DFT results

[DFT (PBE)] Cu₄HfSnO₈ (space group P2/m, #10): calculated band gap = 0.00 eV
[DFT (PBEsol)] monoclinic tungsten trioxide (space group P2₁/c, #14), biaxial ε∥ = +1%, (001) plane: energy relative to the unstrained cell = 0.678 meV/atom, mean in-plane stress, positive in tension = 1.067 GPa
[DFT (r2SCAN)] PbZnSSe (space group P4/mmm, #123): calculated band gap = 0.00 eV
[DFT (PBE)] BC₂N (space group Pmm2, #25), [010] axis strained uniaxially by +4.5%: energy relative to the unstrained cell = 28.90 meV/atom, uniaxial stress, positive in tension = 33.31 GPa
[MACE-MPA-0 (machine-learned potential)] Ba₂ZrPbO₆ (space group P4/mmm, #123): bulk modulus = 125 GPa
[SevenNet-0 (machine-learned potential)] Al₆P₅As (space group P4̄m2, #115): elastic constant C44 = 40.96 GPa
[PET-OMat-S (machine-learned potential)] ZrTiSiGe (space group Pmmm): volume = 17.2 Å³ per atom
[DFT (r2SCAN)] CoNiAl₂ (space group P4/mmm, #123): net magnetic moment = 0.18 μB per atom
[hybrid DFT (HSE06)] wurtzite cadmium sulfide (space group P6₃mc, #186): calculated smallest direct gap = 1.938 eV [expt.: band gap = 2.42 eV (hexagonal)]
[DFT (PBE)] PdO (palladium oxide) (space group Fm3̄m, #225): density of states within about 0.2 eV of the Fermi level = 0.662 states/eV per atom, mean Fermi velocity = 6.290 10⁵ m/s
[PET-OMat-S (machine-learned potential)] PdPt₂Co₃O₆ (space group C2/m, #12), biaxial ε∥ = +1.2%, (001) plane: volume = 10.7 Å³ per atom
[DFT (PBEsol)] B₃As₂Sb (space group P3m1, #156), [0001] axis strained uniaxially by -0.8%: energy relative to the unstrained cell = 0.914 meV/atom, uniaxial stress, positive in tension = -2.390 GPa
[DFT (r2SCAN)] FeCoPt₂ (space group Cmmm, #65): density of states within about 0.4 eV of the Fermi level = 0.664 states/eV per atom, spin polarisation near the Fermi level = -56.99 %, largest spin moment on one atom = 3.350 μB
[DFT (PBEsol)] Sr₂TiRuO₆ (space group P4/mmm, #123), biaxial ε∥ = -2.4%, (100) plane (remark: doubtful): energy relative to the unstrained cell = 16.39 meV/atom, mean in-plane stress, positive in tension = -9.328 GPa
[GFN1-xTB (tight binding)] InAl₂As₃ (space group P3m1, #156), [0001] axis strained uniaxially by +2.4% (remark: without LO-TO splitting): highest zone-center phonon frequency = 343 cm⁻¹
[DFT (r2SCAN)] HfTiSe4 (space group Cmmm): longest distance from Hf to its first shell of neighbours = 2.714 Å